Calculated properties

We ran DD-RSH-CAM on a substitutional Sn impurity at the Al site (Sn_{Al}) in YAG (YAG) (Wyckoff 16a site, 6-fold coordinated by O, mean neighbour distance 1.92 Å) (remark: the host's gap may be too wide; this method missed its lab check) and found that its E(1+/1-) - E_VBM is 6.81 eV and its E_CBM - E(1+/1-) is 1.28 eV. We ran DFT-PBEsol on a single Mo adatom on Al(100) (remark: the same calculation in r2SCAN+rVV10 missed its lab check on barriers; the adatom is metastable, as it's lower once it enters or rearranges the surface; functionals disagree on its spin) and found that its Ea (exchange mechanism, adatom with surface atom) is 0.097 eV. We ran ωB97M-V//r2SCAN+rVV10 on the reaction [C3H8Si]H* + RuO4 → [C3H8Si]ORuO2(OH)* at a full inhibitor layer of (dimethylamino)trimethylsilane (bound by SiMe3(NMe2) + H* → SiC3H9* + C2H7N; 0.7 per nm²) on methyl-terminated amorphous SiO2 with residual OH (2.8 Si-CH3 and 1.4 OH per nm²), a model of SiOCH (1.45 nm² surface unit cell) (remark: not checked against measurements; an unconfirmed saddle; its electronic state is in doubt; one patch of a glass that a learned potential made; the slab may have a lower form) and found that its transition-state energy relative to the separated reactants is 0.77 eV and its Ea from the adsorbed state is 1.35 eV. When an O atom (bonded to C, and to Ir of the surface) of intact adsorbed CF3COOH on pristine Ir(111) (at a coverage of 0.98/nm²) is calculated with r2SCAN on r2SCAN+rVV10 geometries, the Bader charge on O in the ground state is -1.05 e, the Bader charge of O with the core hole (hole charge included) is -0.70 e and the Bader electrons gained by the adsorbate upon core-hole creation (overestimates the charge transfer) is 0.68. We ran DFT-HSE06 on Ti on In's site in InAl7N8 (space group Cm) (an ordered alloy) (remark: this method missed its lab check on levels) and found that its full width at half maximum of the emission band at 300 K for hole capture at charge 0 is 0.67 eV. When the reaction Sr* + 2 F* + 2 Al(CH3)3(g) → Sr vacancy + Sr(CH3)2(g) + 2 AlF(CH3)2(g) at a top Sr atom (originally bonded to 7 F) on SrF2(111) facet (surface unit cell of 1.29 nm²) is calculated with RPBE//r2SCAN+rVV10 (remark: r2SCAN+rVV10 missed its lab check on which materials etch), the energy of the overall reaction per atom removed is 6.33 eV. We ran CCSD(T)//ωB97X-D3(BJ) on gaseous CuCl(SMe2) (name: chloro(dimethyl sulfide)copper) (remark: not checked against measurements) and found that its vertical ionisation energy (VIE) is 9.27 eV, its first adiabatic ionization energy is 9.13 eV, its adiabatic electron affinity (anion optimises to a rearranged structure) is 0.95 eV and its vertical electron detachment energy of the rearranged anion is 3.09 eV. When the aqueous conversion of [Hf(CH3O3S)(OH)3(H2O)2] (distorted octahedral, singlet, ligand bound by 1 sulfuryl O) to [Hf(CH3O3S)(OH)3(H2O)] (octahedral, singlet, ligand bound by 2 sulfuryl O) (balanced by liquid water; ligand, in any protonation state: methanesulfonate) is calculated with ωB97M-V/SMD//B3LYP-D4 with no outer waters (remark: not checked against measurements), the ΔG°(25 °C) is 15.8 kJ mol⁻¹. When an isolated pair of neutral O atoms (lowest electronic state found, head-on collision, by centre-of-mass energy) is calculated with scalar-relativistic CCSD(T) (remark: not checked against measurements; the basis may hold a barely bound electron too tightly), the distance of closest approach at 30 eV is 0.726 Å. We ran DFT-r2SCAN on the polar Pca2₁ phase of ZrO2 with 6.25 cat.% La and 6.25 cat.% Ta ((001)-oriented film, ε = +2% (biaxial), one Zr28La2Ta2O64 special quasirandom structure, monodomain, x1 along the long cell axis, x3 along P referenced to fluorite) (remark: not checked against measurements) and found that its effective piezoelectric coefficient d33,f of a clamped film along the film normal is -10.31 pm/V. When the reaction Zn(OCH3)* + Cl* → Zn vacancy + ZnCl(OCH3)(g) at a top Zn atom (originally bonded to 4 Cl) on δ-ZnCl2(100) (1.82 nm² cell) is calculated with r2SCAN+rVV10 (remark: not checked against measurements), the ΔE_des of the etch product is 3.05 eV. When amorphous solid Ru30Al45O25 (structure obtained by quenching the liquid) is calculated with r2SCAN on PBEsol geometries (remark: its elements have begun to separate, so it may depend on the cell's size; a learned potential made the glass), the g(EF) is 0.39 states/(eV atom).